DFT results

According to PET-OMAD-S (machine-learned potential), the BaSeO$_3$ (010) surface [P2$_1$/m] (5.6 Å thick film) has a specific surface energy of 0.43 J/m^2.

At the PBEsol level, the FeCu$_4$Al$_5$ (010) surface [C2/m] (4.0 Å thick film) shows a specific surface energy of 1.58 J/m^2.

At the PBE level, the PbSn$_4$Se$_5$ (110) surface [I4/mmm] (6.0 Å thick film) (remark: doubtful: it includes the strain energy of another functional's geometry) shows a specific surface energy of 0.08 J/m^2.

At the LDA level, the Pt2Mo-type VNi$_2$ (010) surface [Immm] (7.0 Å thick film) shows a specific surface energy of 3.69 J/m^2.

According to SevenNet-l3i5 (machine-learned potential), the ZrTiO$_4$ (100) surface [C2/m] (5.2 Å thick film) has a specific surface energy of 0.73 J/m^2.

According to PBEsol, the beta-Si$_3$N$_4$ (0001) surface [P6$_3$/m] (4.4 Å thick film) (remark: doubtful: it includes the strain energy of another functional's geometry) has a specific surface energy of 3.04 J/m^2. As measured, Si3N4 (phase not stated) has a mean surface energy of 1.8 J/m² (clean powder surface).

According to PBE, the Nb$_2$AlC MAX phase (10$\bar{1}$0) surface [P6$_3$/mmc] (13.5 Å thick film) has a specific surface energy of 2.81 J/m^2.

According to PBEsol, the (001) surface of PdSeS [P21/c] (8.5 Å film) has a specific surface energy of 0.61 J/m^2.

According to RPBE, the (001) surface of ZrHfO4 [P2/c] (10.6 Å film) (remark: doubtful: it includes the strain energy of another functional's geometry) has a specific surface energy of 1.00 J/m^2.

According to PBE, the C14 SrMg$_2$ (10$\bar{1}$0) surface (5.6 Å thick film) has a specific surface energy of 0.54 J/m^2.

According to r2SCAN, the (001) face of stishovite (SiO$_2$) (4.0 Å thick film) has a specific surface energy of 3.24 J/m^2. Experiment gives SiO2 (amorphous) a mean surface energy of 0.27 J/m² (surface enthalpy).

According to PBEsol, the (11-20) surface of layered LiCoO2 [R-3m] (8.4 Å film) has a specific surface energy of 2.38 J/m^2.

At the LDA level, the Cd$_2$SeTe (11$\bar{2}$0) surface [P3m1] (6.6 Å thick film) shows a specific surface energy of 0.35 J/m^2.

According to WC, the hcp Ag (0001) surface (14.5 Å thick film) (remark: doubtful: it includes the strain energy of another functional's geometry) has a specific surface energy of 0.98 J/m^2. Measurements on Ag (Fm-3m) find a mean surface energy of 1.12 J/m² (at the melting point).

At the PBE level, the β-LiPb (110) surface (7.4 Å thick film) shows a specific surface energy of 0.45 J/m^2.

At the LDA level, the Cd$_2$SSe (11$\bar{2}$0) surface [P3m1] (8.4 Å thick film) (remark: doubtful: it includes the strain energy of another functional's geometry) shows a specific surface energy of 0.42 J/m^2.

According to PBE, the Nb (111) surface [Im$\bar{3}$m] (7.5 Å thick film) (remark: doubtful: it includes the strain energy of another functional's geometry) has a specific surface energy of 2.41 J/m^2. In the lab, Nb (Im-3m) shows a mean surface energy of 2.1 J/m² (high temperature, printed temperature unit doubtful).

According to r2SCAN, the brookite TiO$_2$ (010) surface (9.2 Å thick film) (remark: doubtful: it includes the strain energy of another functional's geometry) has a specific surface energy of 1.19 J/m^2. Experimentally, TiO2 (brookite, Pbca) has a mean surface energy of 1 J/m² (calorimetry).

According to r²SCAN+rVV10, the AlB2-type ThAl$_2$ (11$\bar{2}$0) surface (8.8 Å thick film) has a specific surface energy of 1.71 J/m^2.

According to optB86b-vdW, the LaNiBP (100) surface [P4/nmm] (12.1 Å thick film) (remark: doubtful: it includes the strain energy of another functional's geometry) has a specific surface energy of 1.34 J/m^2.

At the PBE level, the NiZnInSb (11$\bar{2}$0) surface [P3m1] (4.2 Å thick film) shows a specific surface energy of 0.70 J/m^2.

According to PBE, the TiSe (001) surface [Pnma] (9.4 Å thick film) has a specific surface energy of 1.04 J/m^2.

At the SevenNet-l3i5 (machine-learned potential) level, the MoNi (110) surface [P4/mmm] (5.5 Å thick film) shows a specific surface energy of 2.23 J/m^2.

At the RPBE level, the (0001) surface of LiAg2 [P-3m1] (6.8 Å film) shows a specific surface energy of 0.40 J/m^2.